scalar-relativistic r2SCAN gives an isolated neutral Si–Ni atom pair (lowest electronic state found, head-on collision, vs. center-of-mass energy) (remark: not checked against measurements) a distance of closest approach at 1 eV of 1.525 angstrom, a distance of closest approach at 3 eV of 1.455 angstrom, a distance of closest approach at 10 eV of 1.304 angstrom, a distance of closest approach at 30 eV of 1.103 angstrom, a distance of closest approach at 100 eV of 0.873 angstrom and a distance of closest approach at 300 eV of 0.674 angstrom. scalar-relativistic LDA gives an isolated pair of neutral Fe and Ge atoms (lowest electronic state found, head-on collision, by centre-of-mass energy) (remark: not checked against measurements) a distance of closest approach at 1 eV of 1.611 angstrom, a distance of closest approach at 3 eV of 1.547 angstrom, a distance of closest approach at 10 eV of 1.408 angstrom, a distance of closest approach at 30 eV of 1.220 angstrom, a distance of closest approach at 100 eV of 0.985 angstrom and a distance of closest approach at 300 eV of 0.767 angstrom. scalar-relativistic r2SCAN predicts that an isolated neutral C–Os atom pair (lowest electronic state found, head-on collision, vs. center-of-mass energy) (remark: not checked against measurements; lacks spin-orbit coupling, which matters here) has a distance of closest approach at 1 eV of 1.276 angstrom, a distance of closest approach at 3 eV of 1.244 angstrom, a distance of closest approach at 10 eV of 1.162 angstrom, a distance of closest approach at 30 eV of 1.029 angstrom and a distance of closest approach at 100 eV of 0.835 angstrom. scalar-relativistic r2SCAN gives an isolated pair of neutral Mg and Co atoms (lowest electronic state found, head-on collision, by centre-of-mass energy) (remark: not checked against measurements) a distance of closest approach at 300 eV of 0.642 angstrom, a distance of closest approach at 1000 eV of 0.4298 angstrom and a distance of closest approach at 3000 eV of 0.2841 angstrom. scalar-relativistic r2SCAN gives an isolated neutral Ti–Br atom pair (lowest electronic state found, head-on collision, vs. center-of-mass energy) (remark: not checked against measurements; r2SCAN's free Ti atom has a configuration that isn't the lowest in CCSD(T)) a distance of closest approach at 1 eV of 1.766 angstrom, a distance of closest approach at 3 eV of 1.696 angstrom, a distance of closest approach at 10 eV of 1.539 angstrom, a distance of closest approach at 30 eV of 1.324 angstrom and a distance of closest approach at 100 eV of 1.042 angstrom. scalar-relativistic Hartree-Fock predicts that an isolated neutral Te–Hf atom pair (lowest electronic state found, head-on collision, vs. center-of-mass energy) (remark: not checked against measurements; lacks spin-orbit coupling, which matters here) has a distance of closest approach at 1 eV of 2.105 angstrom, a distance of closest approach at 3 eV of 2.017 angstrom, a distance of closest approach at 10 eV of 1.833 angstrom, a distance of closest approach at 30 eV of 1.585 angstrom and a distance of closest approach at 100 eV of 1.268 angstrom. scalar-relativistic ωB97M-V predicts that an isolated neutral F–Pt atom pair (lowest electronic state found, head-on collision, vs. center-of-mass energy) (remark: not checked against measurements; lacks spin-orbit coupling, which matters here) has a distance of closest approach at 1 eV of 1.468 angstrom, a distance of closest approach at 3 eV of 1.415 angstrom, a distance of closest approach at 10 eV of 1.301 angstrom, a distance of closest approach at 30 eV of 1.141 angstrom, a distance of closest approach at 100 eV of 0.921 angstrom and a distance of closest approach at 300 eV of 0.711 angstrom. scalar-relativistic r2SCAN gives an isolated pair of neutral Pd and Xe atoms (lowest electronic state found, head-on collision, by centre-of-mass energy) (remark: not checked against measurements) a distance of closest approach at 1 eV of 2.077 angstrom, a distance of closest approach at 3 eV of 1.942 angstrom, a distance of closest approach at 10 eV of 1.730 angstrom, a distance of closest approach at 30 eV of 1.497 angstrom, a distance of closest approach at 100 eV of 1.227 angstrom and a distance of closest approach at 300 eV of 0.985 angstrom. scalar-relativistic Hartree-Fock gives an isolated neutral B–Cs atom pair (lowest electronic state found, head-on collision, vs. center-of-mass energy) (remark: not checked against measurements; the basis may hold a barely bound electron too tightly) a distance of closest approach at 1000 eV of 0.4171 angstrom. scalar-relativistic PBE0 gives an isolated pair of neutral Ca and Kr atoms (lowest electronic state found, head-on collision, by centre-of-mass energy) (remark: not checked against measurements) a distance of closest approach at 1000 eV of 0.545 angstrom and a distance of closest approach at 3000 eV of 0.3755 angstrom. scalar-relativistic ωB97M-V predicts that an isolated neutral Li–Cs atom pair (lowest electronic state found, head-on collision, vs. center-of-mass energy) (remark: not checked against measurements) has a distance of closest approach at 1 eV of 2.261 angstrom, a distance of closest approach at 3 eV of 1.883 angstrom, a distance of closest approach at 10 eV of 1.486 angstrom, a distance of closest approach at 30 eV of 1.147 angstrom, a distance of closest approach at 100 eV of 0.802 angstrom and a distance of closest approach at 300 eV of 0.558 angstrom. scalar-relativistic PBE0 gives an isolated neutral F–In atom pair (lowest electronic state found, head-on collision, vs. center-of-mass energy) (remark: not checked against measurements) a distance of closest approach at 1 eV of 1.472 angstrom, a distance of closest approach at 3 eV of 1.427 angstrom, a distance of closest approach at 10 eV of 1.321 angstrom, a distance of closest approach at 30 eV of 1.162 angstrom, a distance of closest approach at 100 eV of 0.923 angstrom and a distance of closest approach at 300 eV of 0.693 angstrom. scalar-relativistic CCSD(T) predicts that an isolated pair of neutral He and Pd atoms (lowest electronic state found, head-on collision, by centre-of-mass energy) (remark: not checked against measurements) has a distance of closest approach at 1 eV of 1.472 angstrom, a distance of closest approach at 3 eV of 1.287 angstrom, a distance of closest approach at 10 eV of 1.067 angstrom, a distance of closest approach at 30 eV of 0.852 angstrom, a distance of closest approach at 100 eV of 0.621 angstrom and a distance of closest approach at 300 eV of 0.4404 angstrom. scalar-relativistic MP2 gives an isolated pair of neutral Y and Sn atoms (lowest electronic state found, head-on collision, by centre-of-mass energy) (remark: not checked against measurements) a distance of closest approach at 1 eV of 2.144 angstrom, a distance of closest approach at 3 eV of 2.017 angstrom, a distance of closest approach at 10 eV of 1.789 angstrom, a distance of closest approach at 30 eV of 1.526 angstrom, a distance of closest approach at 100 eV of 1.213 angstrom and a distance of closest approach at 300 eV of 0.942 angstrom. scalar-relativistic ωB97M-V predicts that an isolated pair of neutral Li and Cl atoms (lowest electronic state found, head-on collision, by centre-of-mass energy) (remark: not checked against measurements) has a distance of closest approach at 1 eV of 1.343 angstrom, a distance of closest approach at 3 eV of 1.280 angstrom, a distance of closest approach at 10 eV of 1.130 angstrom, a distance of closest approach at 30 eV of 0.891 angstrom, a distance of closest approach at 100 eV of 0.594 angstrom and a distance of closest approach at 300 eV of 0.4033 angstrom. scalar-relativistic ωB97M-V predicts that an isolated neutral Si–Ge atom pair (lowest electronic state found, head-on collision, vs. center-of-mass energy) (remark: not checked against measurements) has a distance of closest approach at 1 eV of 1.689 angstrom, a distance of closest approach at 3 eV of 1.599 angstrom, a distance of closest approach at 10 eV of 1.421 angstrom, a distance of closest approach at 30 eV of 1.190 angstrom, a distance of closest approach at 100 eV of 0.911 angstrom and a distance of closest approach at 300 eV of 0.694 angstrom.